## Ti3Zn2O (P4132), Ga_Zn defect, on 1 of 8 sublattice sites
MACE-MPA-0 (machine-learned potential) results
ΔE_sub: -0.63 eV

## K2HgGeI6 (R3), Au_Hg defect, on 1 of 4 sublattice sites
r²SCAN results
ΔE_sub: 1.37 eV

## dinickel boride (I4/mcm), Na_Ni defect, on 1 of 16 sublattice sites
OFR2 results
remark: doubtful: it includes the strain energy of another functional's geometry
ΔE_sub: 2.82 eV

## Sc2CoAl4Ge2 (I4/mmm), Cu substituting for Ge, 1 in 8
r2SCAN+rVV10 results
ΔE_sub: 1.17 eV

## Ga4NAs3 (Amm2), Zn_Ga defect (next to 2 N), on 1 of 16 sublattice sites
PET-MAD-S 1.6 (machine-learned potential) results
ΔE_sub: -0.12 eV

## lithium niobate-type magnesium titanate, Br_O defect, on 1 of 24 sublattice sites
optB88-vdW results
remark: doubtful: it includes the strain energy of another functional's geometry
ΔE_sub: 6.12 eV

## thortveitite-type yttrium disilicate, Bi_Y defect, on 1 of 6 sublattice sites
r2SCAN+rVV10 results
ΔE_sub: 6.91 eV

## CaLa5 (P4/mmm), Hf_Ca defect, on 1 of 4 sublattice sites
HSE results
ΔE_sub: 1.26 eV

## B2 TiCo, Si_Co defect, on 1 of 16 sublattice sites
PET-OMat-S (machine-learned potential) results
ΔE_sub: -0.26 eV

## Ga6P5Sb (P3m1), Si_Ga defect (site 3 of 6), on 1 of 18 sublattice sites
SOGGA results
ΔE_sub: 1.14 eV

## InGa6As7 (Imm2), Ge_Ga defect (site 2 of 3), on 1 of 12 sublattice sites
HSE results
remark: doubtful: it includes the strain energy of another functional's geometry
ΔE_sub: 1.75 eV

## A15 niobium-tin, Mo_Nb defect, on 1 of 24 sublattice sites
r²SCAN results
ΔE_sub: 0.13 eV